Calculated properties

ordered W₀.₅Mo₀.₅Rh₃ (P6̄m2, No. 187) / WC / calculated band gap: 0.00 eV
ordered WS₁.₂₅Se₀.₇₅ (P1, No. 1) / HSE06@PBE / calculated band gap: 1.36 eV
Hg₃Sb₂ (Pn3̄m, No. 224) / TPSS / calculated band gap: 0.00 eV
TaMoPt2Se8 (P-6m2), -0.8% uniaxial strain along [1-100] / DFT-LDA / calculated band gap: 0.00 eV
ordered In₀.₅Ga₀.₅P (P3m1, No. 156), -4.5% isotropic strain within the (0001) plane / GW (G₀W₀@PBE) / calculated band gap: 1.31 eV [measured: In0.5Ga0.5P (phase not stated): band gap = 1.83 eV (p-type)]
CoSb6S2 (P-62m) / AM05 / calculated band gap: 0.00 eV
ScBP₂ (P3̄m1, No. 164) / AM05 / calculated band gap: 0.00 eV
dolomite-type MgB₂SnO₆, lattice fixed to that of MgB₂TiO₆ / r2SCAN meta-GGA / calculated band gap: 5.07 eV